First-principles data

DFT-r2SCAN run on (010)-oriented sigma-Ni2P2O7 surface in P21/c, thickness t = 9.8 Å (remark: not the ground state) finished: electron affinity = 5.0 eV
vdW-DF2 run on HfZr2TiS8, atomically thin sheet finished: electron affinity = 5.9 eV
DFT-r2SCAN run on (100)-oriented orthorhombic CdZn4SeTe4 surface in Imm2, thickness t = 4.3 Å finished: electron affinity = 3.0 eV
DFT-HSE06 run on Ba3Cu2O5, (010) film, about 8 Å thick (on the ordered crystal's own axes), with Sr for the outermost Ba finished: electron affinity = 2.9 eV
DFT-HSE06 run on SnPt3S8, neutral S vacancy (site 2 of 4) in a sheet, 36-atom cell (remark: doubtful) finished: electron affinity = 5.1 eV
DFT-HSE06 run on In2Ga3As3Sb2 in Cm, (010) surface, 8.5 Å film finished: electron affinity = 3.6 eV
HISS run on CuPtBiS3 in P212121, (001) surface, 6.2 Å film finished: electron affinity = 4.1 eV
HSE12s run on (11-20)-oriented rhombohedral CdAlSbSe surface in R3m, thickness t = 19.5 Å finished: electron affinity = 3.9 eV
r2SCAN+D3(BJ)-ATM run on Ag2GeSSe2 in Cmc21, (100) surface, 6.1 Å film finished: electron affinity = 4.1 eV
DFT-r2SCAN run on (010)-oriented orthorhombic Li2ZrO3 surface in Cmmm, thickness t = 9.5 Å finished: electron affinity = 2.0 eV
vdW-DF2 run on CuIrS2 in P21/m, (110) surface, 12.2 Å film finished: electron affinity = 4.8 eV
DFT-r2SCAN run on Sr3Si2As4 in C2/c, (001) surface, 6.2 Å film finished: electron affinity = 2.9 eV
revTPSS run on RbMgBi in P4/nmm, (100) surface, 4.9 Å film finished: electron affinity = 1.9 eV
DFT (LDA) run on triclinic Re2SSeTe2 in P-1, atomically thin sheet, 1-layer finished: electron affinity = 4.2 eV
DFT (LDA) run on CaS2O6 in R3, sheet, 2 layers (remark: doubtful) finished: electron affinity = 2.8 eV
vdW-DF2 run on Cd4ZnSTe4 in R3m, (11-20) surface, 6.6 Å film finished: electron affinity = 4.4 eV
DFT-r2SCAN run on CsCaInBr6 in P312, (11-20) surface, 7.2 Å film finished: electron affinity = 4.2 eV
DFT (LDA) run on (010)-oriented monoclinic BaNb2O6 surface in C2/m, thickness t = 7.8 Å finished: electron affinity = 2.8 eV
optB88-vdW run on Rb2NbO3F, (100)-oriented film, ~10 Å thick, outermost Rb replaced by Cs finished: electron affinity = 3.4 eV
r2SCAN+SOC run on HgGeSb2 in I-42d, (110) surface, 4.5 Å film finished: electron affinity = 4.5 eV
DFT-HSE06 run on Rb2VF2Br4 in I4/mmm, (100) surface, 11.2 Å film finished: electron affinity = 5.0 eV
optPBE-vdW run on (100)-oriented orthorhombic CdZnSe2 surface in Pmn21, thickness t = 4.1 Å finished: electron affinity = 4.0 eV
HSE06+D3 run on ZrPt2S2Se4 in Cm, sheet, 1 layer (remark: doubtful) finished: electron affinity = 4.5 eV
DFT-HSE06 run on YTlSSe in P63mc, (11-20) surface, 6.0 Å film finished: electron affinity = 2.2 eV
DFT-PBEsol run on (11-20)-oriented rhombohedral Cs4BeP2 surface in R-3m, thickness t = 12.0 Å finished: electron affinity = 1.6 eV
HISS run on (100)-oriented orthorhombic Sn2Ge3C surface in Imm2, thickness t = 7.8 Å finished: electron affinity = 4.1 eV
DFT-r2SCAN run on (11-20)-oriented trigonal MgTlO6I surface in P312, thickness t = 5.2 Å finished: electron affinity = 5.6 eV
DFT-HSE06 run on brookite TiO2 in Pbca, (010) surface, 9.2 Å film finished: electron affinity = 4.8 eV; vs observed: TiO2 (phase not stated): electron affinity 4.2 eV (approximate, solar cell photoanode)
DFT (LDA) run on trigonal YInSe3 in P3m1, atomically thin sheet, 1-layer (remark: doubtful) finished: electron affinity = 6.6 eV
HISS run on (110)-oriented hollandite-type MnO2 surface, thickness t = 6.9 Å (remark: not the ground state) finished: electron affinity = 6.9 eV; vs observed: MnO2 (β, P42/mnm): electron affinity 5.29 eV (pyrolytic, n-type, high vacuum after heat treatment)
DFT (LDA) run on (010)-oriented monoclinic Mg2ZnTe3 surface in Cc, thickness t = 13.4 Å finished: electron affinity = 3.9 eV
DFT-HSE06 run on (11-20)-oriented rhombohedral CaZrP2 surface in R3m, thickness t = 7.6 Å finished: electron affinity = 3.5 eV